| Formula | Symmetry | Method | Remark | Lowest plasmon energy ħω_p (highest-conductivity or averaged polarization) [eV] |
|---|---|---|---|---|
| tetragonal Sn$_{4}$Se$_{4}$I | No. 87 | r2SCAN+rVV10, for the best-conducting or the mean polarisation | - | 1.17 |
| orthorhombic SnCu$_{2}$Th$_{2}$ | No. 65 | r2SCAN+rVV10, for the best-conducting or the mean polarisation | above a zero of ε1 at 1.11 eV that is too damped to count | 14.12 |
| tetragonal La$_{3}$PbO$_{2}$ | No. 139 | r2SCAN, for the best-conducting or the mean polarisation | above a zero of ε1 at 0.95 eV that is too damped to count | 12.96 |
| rhombohedral ordered LaTe$_{0.75}$S$_{0.25}$ | No. 166 | r2SCAN+rVV10, for the best-conducting or the mean polarisation | above a zero of ε1 at 1.93 eV that is too damped to count | 10.60 |
| rhombohedral GaPtSr$_{2}$ | No. 160 | r2SCAN, for the best-conducting or the mean polarisation | above a zero of ε1 at 4.18 eV that is too damped to count | 6.99 |
| orthorhombic BiNi$_{2}$S | No. 51 | r2SCAN, for the best-conducting or the mean polarisation | above a zero of ε1 at 1.54 eV that is too damped to count | 18.48 |
| Th3In | Pm-3m | r2SCAN, for the best-conducting or the mean polarisation | - | 12.11 |
| tetragonal Th$_{4}$LaN$_{5}$ | No. 87 | r2SCAN, for the best-conducting or the mean polarisation | - | 2.36 |
| cubic BiNiHf | No. 216 | r2SCAN, for the best-conducting or the mean polarisation | above a zero of ε1 at 1.24 eV that is too damped to count | 14.03 |
| Fe13Co3 | P4/mmm | r2SCAN, for the best-conducting or the mean polarisation | above a zero of ε1 at 2.09 eV that is too damped to count | 7.06 |
| orthorhombic RhTaP | No. 62 | r2SCAN, for the best-conducting or the mean polarisation | above a zero of ε1 at 0.81 eV that is too damped to count | 23.10 |
| trigonal SbTe$_{2}$Se$_{6}$ | No. 162 | r2SCAN+rVV10, for the best-conducting or the mean polarisation | above a zero of ε1 at 0.52 eV that is too damped to count | 7.73 |
| BaSn2Bi | Cm | r2SCAN+rVV10, for the best-conducting or the mean polarisation | - | 11.30 |
| Heusler Ru2MnGa | Fm-3m | r2SCAN, for the best-conducting or the mean polarisation | above a zero of ε1 at 0.36 eV that is too damped to count | 7.61 |
| Ca2LaCu6 | P6/mmm | r2SCAN, for the best-conducting or the mean polarisation | - | 9.03 |
| PaSc2Fe | Pnma | r2SCAN, for the best-conducting or the mean polarisation | above a zero of ε1 at 0.40 eV that is too damped to count | 15.43 |
| PrPd2Ga | Pnma | r2SCAN, for the best-conducting or the mean polarisation | above a zero of ε1 at 1.82 eV that is too damped to count | 12.27 |
| tetragonal Ga$_{4}$Co$_{2}$Mn | No. 123 | r2SCAN, for the best-conducting or the mean polarisation | above a zero of ε1 at 0.32 eV that is too damped to count | 15.90 |
| trigonal Zr$_{2}$Sc$_{3}$N$_{4}$ | No. 164 | r2SCAN, for the best-conducting or the mean polarisation | above a zero of ε1 at 0.42 eV that is too damped to count | 14.23 |
| Hf11Ga10 | I4/mmm | r2SCAN, for the best-conducting or the mean polarisation | above a zero of ε1 at 0.31 eV that is too damped to count | 17.12 |
| tetragonal LaB$_{2}$C$_{2}$ | No. 127 | r2SCAN, for the best-conducting or the mean polarisation | - | 1.54 |